Calculated properties

When MnAsO4·H2O [C2/c] is calculated with r2SCAN+U, the maximum local magnetic moment is 3.34 μB, the saturation magnetization is 0.00 T and the FM stabilisation energy against the most favourable competing order is -6 meV per magnetic atom. When MnFeGa [Pnma] is calculated with DFT (r2SCAN), the maximum local magnetic moment is 3.38 μB, the saturation magnetization is 1.69 T, the modulus of the electron spin polarization P(E_F) is 27 % and the FM stabilisation energy against the most favourable competing order is 96 meV per magnetic atom. When K2NiF4-type Sr2MnO4 is calculated with DFT (r2SCAN), the maximum local magnetic moment is 2.43 μB, the saturation magnetization is 0.00 T and the FM stabilisation energy against the most favourable competing order is -69 meV per magnetic atom. Experiment gives it an ordered moment of 2.42 μB (K2NiF4 type, for Mn, along c, neutron diffraction). We ran DFT (r2SCAN) on Ti5Ni3 [P4/mmm, #123] (remark: the magnetic order is undecided) and found that its maximum local magnetic moment is 0.33 μB, its saturation magnetization is 0.00 T, its modulus of the electron spin polarization P(E_F) is 0.00 % and its FM stabilisation energy against the most favourable competing order is -3 meV per magnetic atom. When Al2VO5 [Cmcm, #63] is calculated with DFT (r2SCAN) (remark: the magnetic order is undecided), the maximum local magnetic moment is 0.78 μB, the saturation magnetization is 0.15 T and the FM stabilisation energy against the most favourable competing order is 1 meV per magnetic atom. We ran DFT (r2SCAN) on Co5B2P [I4/mcm, #140] and found that its maximum local magnetic moment is 1.30 μB, its saturation magnetization is 0.92 T, its modulus of the electron spin polarization P(E_F) is 26 % and its FM stabilisation energy against the most favourable competing order is 6 meV per magnetic atom. We ran DFT (r2SCAN) on Sc3VO6 [R-3, #148] (remark: the magnetic order is undecided) and found that its maximum local magnetic moment is 1.52 μB, its saturation magnetization is 0.20 T and its FM stabilisation energy against the most favourable competing order is 1 meV per magnetic atom. We ran r2SCAN+U on BaNi3V2O8(OH)2 [R-3m] and found that its maximum local magnetic moment is 1.67 μB, its saturation magnetization is 0.00 T and its FM stabilisation energy against the most favourable competing order is -1 meV per magnetic atom.